Within r²SCAN+rVV10, a slab model of the orthorhombic Pca21 HfO₂ (110) surface (free-standing, 8 cation layers) (1 × 2 surface unit cell, both faces bare, polar direction [001]) (remark: not checked against measurements; the k-mesh can miss a band edge) is found to have a bulk-referenced electron affinity (average of the two surfaces) of 1.24 eV.

Within one-shot HSE06 on r²SCAN+rVV10 orbitals and geometries, a slab model of the orthorhombic Pca21 ZrO₂ (010) surface (free-standing, 6 cation layers) (polarization along c, chlorine substituted for oxygen 2:1 on both surfaces, 1 O replaced per surface per 27 Å² cell) (remark: not checked against measurements; the k-mesh can miss a band edge) is found to have a bulk-referenced electron affinity (average of the two surfaces) of 4.05 eV.

a free-standing (110) film of 8 cation layers cut from polar orthorhombic (Pca21) Hf0.5Zr0.5O2 (polar axis c, Hf and Zr in alternate planes, with 1 × (O replaced by 2 F) on each face per 37 Å² cell) was studied in HSE06 on r²SCAN+rVV10 geometries (remark: not checked against measurements; the k-mesh can miss a band edge), where its bulk-referenced electron affinity (average of the two surfaces) equals 3.40 eV.